Relaxed structures from a DFT study of Cu on Al's site at the Al core of the 30° Shockley partial in AlP (F-43m)

They can include metastable forms and reference structures, such as a clean host or a free molecule. Learned potentials proposed many of the starting structures, and made any amorphous part.

The defect in the perfect supercell (Al287CuP288, charge +2, net moment 2 μB), relaxed in r2SCAN:
576
Lattice="20.1282 -18.9771 0 20.1282 18.9771 0 0 0 15.4947" pbc="T T T"
P 20.128 -16.604 0.001
Al 22.366 -15.814 0.001
P 15.656 -13.443 0.001
P 22.366 -13.441 0.001
Al 17.893 -12.652 0.001
Al 24.603 -12.652 0.002
P 11.183 -10.28 0.001
P 17.893 -10.279 0.001
P 24.604 -10.278 0
Al 13.419 -9.489 0.001
Al 20.129 -9.488 0.001
Al 26.841 -9.489 0.003
P 13.419 -7.116 0.001
P 20.131 -7.115 0.001
Al 8.945 -6.328 0.001
Al 15.656 -6.326 0.001
Al 22.366 -6.324 0.001
Al 29.093 -6.319 0.001
P 8.945 -3.954 0.001
P 15.655 -3.953 0.001
P 22.364 -3.952 0.001
P 35.783 -3.951 0.003
Al 4.473 -3.163 0.001
Al 11.181 -3.165 0.001
Al 17.891 -3.162 0.001
Al 24.598 -3.16 0.001
Al 31.31 -3.183 0.001
P 4.472 -0.791 0.001
P 11.181 -0.791 0.001
P 17.891 -0.789 0.001
P 24.6 -0.789 0.001
P 38.019 -0.789 0.002
Al 0.002 0.002 0.001
Al 6.709 -0.002 0.001
Al 13.418 -0.002 0.001
Al 20.127 0.001 0.001
Al 26.834 0.002 0.001
Al 33.549 -0.004 0.003
P 6.709 2.372 0.001
P 13.418 2.373 0.001
P 20.127 2.373 0.001
P 26.836 2.373 0.001
P 33.547 2.369 0
Al 8.945 3.159 0.001
Al 15.654 3.161 0.001
Al 22.364 3.163 0.001
Al 29.072 3.16 0.001
Al 35.785 3.161 0.002
P 8.945 5.535 0.002
P 15.655 5.537 0.001
P 22.364 5.535 0.001
P 29.074 5.533 0.001
Al 11.181 6.318 0.002
Al 17.893 6.324 0.001
Al 24.601 6.325 0.001
Al 31.31 6.324 0.001
P 11.18 8.697 0.004
P 17.892 8.698 0.001
P 24.6 8.698 0.001
Al 20.13 9.487 0.001
Al 26.837 9.487 0.001
P 20.126 11.86 0.001
P 26.836 11.859 0.001
Al 22.365 12.652 0.001
P 22.363 15.024 0.001
Al 17.897 15.818 0.001
Al 19.012 -15.812 1.938
P 19.011 -13.441 1.938
P 25.718 -13.443 1.938
Al 14.538 -12.652 1.938
Al 21.248 -12.651 1.938
P 14.538 -10.279 1.937
P 21.249 -10.278 1.937
P 27.955 -10.282 1.939
Al 10.064 -9.49 1.938
Al 16.775 -9.488 1.938
Al 23.485 -9.488 1.938
P 10.063 -7.117 1.938
P 16.775 -7.115 1.938
P 23.491 -7.116 1.934
P 30.192 -7.12 1.939
Al 12.3 -6.327 1.938
Al 19.011 -6.324 1.938
Al 25.727 -6.323 1.938
Al 32.419 -6.32 1.924
P 5.589 -3.955 1.938
P 12.3 -3.954 1.938
P 19.01 -3.952 1.938
P 25.72 -3.953 1.936
P 32.432 -3.952 1.938
Al 7.827 -3.165 1.938
Al 14.536 -3.163 1.938
Al 21.245 -3.161 1.938
Al 27.952 -3.161 1.941
Al 34.668 -3.158 1.942
P 1.117 -0.79 1.938
P 7.826 -0.792 1.938
P 14.536 -0.79 1.938
P 21.246 -0.789 1.938
P 27.956 -0.791 1.936
P 34.667 -0.789 1.939
Al 3.355 -0.001 1.938
Al 10.063 -0.003 1.938
Al 16.772 0.001 1.938
Al 23.481 0.001 1.938
Al 30.192 -0.008 1.938
Al 36.904 0.003 1.94
P 3.354 2.372 1.938
P 10.063 2.372 1.938
P 16.772 2.375 1.938
P 23.482 2.373 1.938
P 30.195 2.365 1.934
P 36.903 2.374 1.938
Al 5.59 3.161 1.939
Al 12.299 3.159 1.938
Al 19.01 3.163 1.938
Al 25.718 3.163 1.938
Al 32.43 3.161 1.938
P 12.299 5.536 1.939
P 19.009 5.536 1.939
P 25.719 5.535 1.938
P 32.43 5.534 1.937
Al 7.825 6.322 1.94
Al 14.531 6.327 1.932
Al 21.246 6.325 1.939
Al 27.955 6.324 1.938
P 14.531 8.711 1.933
P 21.245 8.698 1.939
P 27.956 8.696 1.938
Al 10.059 9.483 1.942
Al 16.772 9.489 1.933
Al 23.483 9.488 1.938
P 16.759 11.862 1.933
P 23.48 11.86 1.938
Al 25.718 12.65 1.938
Al 19.006 12.656 1.932
P 19.008 15.025 1.938
Al 21.248 15.816 1.938
P 20.128 -16.604 3.875
Al 22.365 -15.814 3.875
P 15.657 -13.44 3.874
P 22.364 -13.442 3.875
Al 24.6 -12.653 3.875
Al 17.893 -12.65 3.875
P 11.183 -10.28 3.874
P 17.894 -10.278 3.874
P 24.601 -10.28 3.875
Al 13.42 -9.489 3.875
Al 20.13 -9.487 3.874
Al 26.835 -9.492 3.876
P 13.42 -7.116 3.875
P 20.132 -7.115 3.873
P 26.839 -7.118 3.875
Al 8.944 -6.328 3.875
Al 15.656 -6.325 3.875
Al 22.368 -6.324 3.873
Al 29.071 -6.325 3.878
P 8.944 -3.955 3.875
P 15.655 -3.952 3.875
P 22.366 -3.953 3.874
P 29.076 -3.954 3.873
P 35.784 -3.95 3.876
Al 4.472 -3.164 3.875
Al 11.181 -3.165 3.875
Al 17.891 -3.161 3.875
Al 24.6 -3.161 3.875
Al 31.308 -3.161 3.877
P 4.471 -0.792 3.875
P 11.181 -0.791 3.875
P 17.89 -0.787 3.875
P 24.602 -0.791 3.874
P 31.313 -0.791 3.874
P 38.021 -0.788 3.875
Al 0.001 0.002 3.875
Al 6.708 -0.002 3.875
Al 13.417 -0.001 3.874
Al 20.127 0.001 3.875
Al 26.836 0 3.875
Al 33.549 0.003 3.876
P 6.708 2.37 3.875
P 13.417 2.373 3.875
P 20.127 2.374 3.875
P 26.838 2.371 3.874
P 33.548 2.374 3.875
Al 8.944 3.159 3.875
Al 15.652 3.165 3.873
Al 22.363 3.163 3.875
Al 29.075 3.158 3.873
Al 35.785 3.165 3.875
P 8.944 5.533 3.875
P 15.651 5.543 3.873
P 22.363 5.536 3.876
P 29.076 5.531 3.873
Al 11.179 6.321 3.876
Al 17.89 6.327 3.874
Al 24.6 6.325 3.875
Al 31.311 6.324 3.874
P 11.18 8.696 3.876
P 17.886 8.701 3.874
P 24.599 8.697 3.875
Al 13.412 9.489 3.874
Al 20.126 9.49 3.874
Al 26.837 9.486 3.875
P 13.418 11.861 3.868
P 20.118 11.862 3.872
P 26.835 11.859 3.875
Al 15.652 12.657 3.874
Al 22.36 12.652 3.873
P 22.362 15.024 3.874
Al 17.894 15.818 3.876
Al 19.011 -15.812 5.811
P 19.011 -13.441 5.811
P 25.718 -13.444 5.811
Al 21.247 -12.651 5.811
Al 14.539 -12.65 5.811
P 14.539 -10.278 5.811
P 21.247 -10.279 5.811
P 27.955 -10.281 5.812
Al 10.064 -9.491 5.811
Al 16.776 -9.487 5.811
Al 23.482 -9.489 5.811
P 10.064 -7.118 5.811
P 16.777 -7.115 5.811
P 23.485 -7.117 5.811
P 30.192 -7.119 5.811
Al 12.3 -6.327 5.811
Al 19.014 -6.324 5.811
Al 25.718 -6.325 5.811
Al 32.421 -6.321 5.811
P 5.589 -3.955 5.811
P 12.3 -3.954 5.811
P 19.011 -3.952 5.811
P 25.721 -3.954 5.811
P 32.431 -3.952 5.811
Al 7.826 -3.165 5.812
Al 14.536 -3.163 5.811
Al 21.247 -3.162 5.811
Al 27.954 -3.161 5.811
Al 34.667 -3.158 5.811
P 1.118 -0.79 5.811
P 7.826 -0.793 5.811
P 14.536 -0.789 5.811
P 21.247 -0.79 5.811
P 27.957 -0.791 5.811
P 34.667 -0.788 5.811
Al 3.355 0 5.812
Al 10.062 -0.003 5.811
Al 16.771 0.003 5.812
Al 23.482 0.001 5.811
Al 30.192 0.001 5.811
Al 36.904 0.004 5.811
P 3.354 2.372 5.811
P 10.063 2.37 5.812
P 16.77 2.38 5.812
P 23.483 2.372 5.811
P 30.195 2.371 5.811
P 36.903 2.374 5.811
Al 5.59 3.161 5.812
Al 12.298 3.16 5.812
Al 19.008 3.165 5.812
Al 25.719 3.162 5.811
Al 32.43 3.165 5.811
P 12.298 5.534 5.812
P 19.006 5.539 5.812
P 25.72 5.534 5.811
P 32.43 5.536 5.811
Al 7.825 6.322 5.812
Al 14.532 6.327 5.812
Al 21.244 6.327 5.812
Al 27.957 6.321 5.811
P 14.533 8.702 5.812
P 21.241 8.7 5.812
P 27.957 8.694 5.811
Al 10.06 9.484 5.812
Al 16.77 9.491 5.812
Al 23.48 9.488 5.812
P 16.768 11.863 5.812
P 23.475 11.86 5.811
Al 25.715 12.65 5.812
Al 19.007 12.655 5.812
P 19.009 15.026 5.811
Al 21.247 15.816 5.812
P 20.129 -16.604 7.748
Al 22.365 -15.814 7.748
P 15.657 -13.44 7.748
P 22.365 -13.442 7.748
Al 24.6 -12.653 7.748
Al 17.893 -12.65 7.748
P 11.183 -10.28 7.748
P 17.894 -10.277 7.748
P 24.601 -10.28 7.748
Al 13.42 -9.489 7.748
Al 20.13 -9.487 7.748
Al 26.835 -9.491 7.747
P 13.42 -7.116 7.748
P 20.132 -7.115 7.749
P 26.839 -7.118 7.748
Al 8.944 -6.328 7.748
Al 15.657 -6.325 7.748
Al 22.369 -6.324 7.749
Al 29.07 -6.324 7.744
P 8.944 -3.955 7.748
P 15.655 -3.952 7.748
P 22.366 -3.953 7.748
P 29.076 -3.954 7.748
P 35.784 -3.95 7.747
Al 4.472 -3.164 7.748
Al 11.181 -3.165 7.748
Al 17.891 -3.161 7.748
Al 24.6 -3.161 7.747
Al 31.308 -3.16 7.744
P 4.472 -0.792 7.748
P 11.181 -0.791 7.748
P 17.891 -0.787 7.747
P 24.601 -0.79 7.748
P 31.313 -0.791 7.748
P 38.021 -0.788 7.748
Al 0.002 0.002 7.748
Al 6.708 -0.002 7.748
Al 13.417 -0.001 7.748
Al 20.127 0.001 7.747
Al 26.836 0.001 7.747
Al 33.549 0.004 7.747
P 6.708 2.37 7.748
P 13.417 2.373 7.749
P 20.127 2.374 7.747
P 26.838 2.371 7.748
P 33.549 2.374 7.748
Al 8.944 3.159 7.748
Al 22.364 3.163 7.747
Al 29.074 3.159 7.748
Al 35.785 3.166 7.748
P 8.944 5.533 7.748
P 22.363 5.536 7.747
P 29.076 5.532 7.749
Al 11.179 6.321 7.747
Al 17.889 6.327 7.75
Al 24.601 6.325 7.748
Al 31.311 6.325 7.748
P 11.18 8.696 7.747
P 17.886 8.702 7.75
P 24.599 8.697 7.747
Al 20.125 9.49 7.75
Al 26.837 9.486 7.748
P 26.835 11.859 7.747
Al 15.652 12.657 7.75
P 22.362 15.024 7.748
Al 17.894 15.819 7.747
Al 15.651 3.166 7.751
P 15.65 5.544 7.751
Al 13.412 9.489 7.75
P 13.417 11.862 7.756
P 20.118 11.862 7.751
Al 22.36 12.653 7.75
Al 19.012 -15.812 9.685
P 19.012 -13.44 9.685
P 25.719 -13.443 9.685
Al 14.538 -12.652 9.685
Al 21.248 -12.65 9.685
P 14.538 -10.279 9.685
P 21.249 -10.278 9.686
P 27.955 -10.281 9.684
Al 10.064 -9.49 9.685
Al 16.775 -9.488 9.685
Al 23.485 -9.488 9.685
P 10.063 -7.117 9.685
P 16.775 -7.115 9.685
P 23.49 -7.116 9.688
P 30.191 -7.12 9.683
Al 12.3 -6.327 9.685
Al 19.011 -6.324 9.685
Al 25.727 -6.323 9.685
Al 32.417 -6.318 9.698
P 5.59 -3.955 9.685
P 12.3 -3.954 9.685
P 19.01 -3.951 9.684
P 25.72 -3.953 9.686
P 32.432 -3.951 9.683
Al 7.827 -3.165 9.685
Al 14.536 -3.163 9.685
Al 21.245 -3.161 9.685
Al 27.952 -3.16 9.68
Al 34.668 -3.157 9.681
P 1.117 -0.79 9.685
P 7.827 -0.791 9.685
P 14.536 -0.79 9.685
P 21.246 -0.789 9.684
P 27.956 -0.791 9.686
P 34.667 -0.788 9.683
Al 3.355 0 9.685
Al 10.063 -0.002 9.685
Al 16.772 0.001 9.685
Al 23.481 0.001 9.684
Al 30.191 -0.007 9.683
Al 36.905 0.004 9.683
P 3.354 2.372 9.685
P 10.063 2.372 9.685
P 16.772 2.375 9.684
P 23.482 2.373 9.684
P 30.195 2.367 9.688
P 36.903 2.374 9.684
Al 5.59 3.161 9.684
Al 12.299 3.159 9.685
Al 19.01 3.163 9.685
Al 25.718 3.163 9.684
Al 32.43 3.161 9.684
P 12.298 5.536 9.685
P 19.009 5.536 9.684
P 25.719 5.535 9.684
P 32.43 5.534 9.686
Al 7.825 6.322 9.683
Al 14.531 6.328 9.692
Al 21.247 6.325 9.684
Al 27.956 6.324 9.685
P 14.531 8.712 9.692
P 21.245 8.698 9.684
P 27.956 8.696 9.685
Al 10.059 9.484 9.681
Al 16.772 9.489 9.691
Al 23.483 9.488 9.684
P 16.759 11.862 9.691
P 23.48 11.86 9.684
Al 25.718 12.65 9.685
Al 19.005 12.656 9.692
P 19.008 15.025 9.685
Al 21.248 15.816 9.685
P 20.129 -16.604 11.622
Al 22.366 -15.813 11.622
P 15.656 -13.443 11.622
P 22.366 -13.441 11.622
Al 17.893 -12.651 11.622
Al 24.603 -12.652 11.621
P 11.183 -10.28 11.622
P 17.893 -10.279 11.622
P 24.605 -10.278 11.623
Al 13.419 -9.489 11.622
Al 20.13 -9.488 11.622
Al 26.841 -9.489 11.62
P 13.419 -7.116 11.622
P 20.131 -7.115 11.622
P 26.85 -7.117 11.629
Al 8.945 -6.327 11.622
Al 15.656 -6.326 11.622
Al 22.366 -6.324 11.622
Al 29.092 -6.319 11.621
P 8.945 -3.954 11.622
P 15.655 -3.953 11.622
P 22.364 -3.952 11.622
P 29.071 -3.951 11.623
P 35.783 -3.95 11.619
Al 4.473 -3.163 11.622
Al 11.181 -3.165 11.622
Al 17.891 -3.162 11.622
Al 24.598 -3.16 11.622
Al 31.308 -3.181 11.62
P 4.472 -0.791 11.622
P 11.181 -0.791 11.622
P 17.891 -0.789 11.621
P 24.6 -0.789 11.621
P 31.315 -0.8 11.628
P 38.02 -0.789 11.621
Al 0.003 0.002 11.622
Al 6.709 -0.002 11.622
Al 13.418 -0.002 11.622
Al 20.127 0.001 11.621
Al 26.834 0.002 11.621
Al 33.549 -0.003 11.619
P 6.709 2.372 11.622
P 13.418 2.373 11.622
P 20.127 2.373 11.621
P 26.837 2.373 11.622
P 33.547 2.37 11.622
Al 8.945 3.159 11.622
Al 15.654 3.161 11.622
Al 22.364 3.163 11.621
Al 29.073 3.16 11.622
Al 35.785 3.162 11.621
P 8.945 5.535 11.621
P 15.655 5.537 11.622
P 22.364 5.535 11.621
P 29.075 5.533 11.622
Al 11.18 6.318 11.622
Al 17.894 6.324 11.622
Al 24.601 6.325 11.621
Al 31.31 6.324 11.622
P 11.18 8.698 11.619
P 17.892 8.697 11.622
P 24.6 8.698 11.621
Al 13.407 9.493 11.64
Al 20.13 9.487 11.622
Al 26.837 9.487 11.622
P 20.126 11.86 11.622
P 26.836 11.86 11.622
Al 15.646 12.66 11.64
Al 22.366 12.652 11.622
P 22.363 15.024 11.622
Al 17.898 15.818 11.622
P 13.39 11.881 11.669
Al 19.01 -15.816 13.559
P 19.01 -13.443 13.559
P 25.724 -13.436 13.559
Al 14.538 -12.652 13.559
Al 21.247 -12.652 13.559
P 14.538 -10.28 13.559
P 21.248 -10.279 13.559
P 27.964 -10.268 13.559
Al 10.064 -9.49 13.559
Al 16.774 -9.488 13.559
Al 23.485 -9.488 13.559
P 10.063 -7.117 13.559
P 16.775 -7.116 13.559
P 23.487 -7.116 13.559
P 30.248 -7.098 13.557
Al 12.3 -6.327 13.559
Al 19.011 -6.324 13.559
Al 25.722 -6.322 13.559
Cu 32.427 -6.321 13.561
P 5.59 -3.954 13.559
P 12.3 -3.954 13.559
P 19.009 -3.952 13.559
P 25.718 -3.952 13.559
P 32.429 -4.008 13.556
Al 7.827 -3.165 13.559
Al 14.536 -3.164 13.559
Al 21.245 -3.161 13.559
Al 27.949 -3.159 13.558
Al 34.666 -3.181 13.558
P 1.118 -0.789 13.559
P 7.827 -0.791 13.559
P 14.536 -0.79 13.559
P 21.245 -0.789 13.559
P 27.953 -0.789 13.558
P 34.658 -0.799 13.558
Al 3.357 0.001 13.559
Al 10.063 -0.003 13.559
Al 16.773 0 13.559
Al 23.48 0.001 13.559
Al 30.189 -0.004 13.559
Al 36.904 -0.006 13.559
P 3.356 2.375 13.559
P 10.063 2.372 13.559
P 16.773 2.374 13.559
P 23.482 2.373 13.559
P 30.193 2.369 13.559
P 36.899 2.368 13.559
Al 5.594 3.164 13.559
Al 12.299 3.159 13.559
Al 19.01 3.162 13.559
Al 25.717 3.164 13.559
Al 32.429 3.16 13.559
P 12.3 5.536 13.559
P 19.01 5.535 13.559
P 25.718 5.535 13.559
P 32.429 5.533 13.559
Al 7.835 6.326 13.559
Al 14.537 6.319 13.559
Al 21.247 6.325 13.559
Al 27.955 6.324 13.559
P 14.54 8.698 13.559
P 21.246 8.698 13.559
P 27.956 8.696 13.559
Al 10.082 9.492 13.559
Al 16.779 9.485 13.559
Al 23.483 9.488 13.559
P 16.775 11.858 13.559
P 23.481 11.86 13.559
Al 25.719 12.65 13.559
Al 19.016 12.654 13.559
P 19.009 15.024 13.559
Al 21.25 15.816 13.559
P 13.393 11.879 15.448
P 26.85 -7.117 15.489
P 29.072 -3.952 15.493
P 31.315 -0.802 15.488
Al 13.408 9.492 15.48
Al 15.648 12.659 15.479
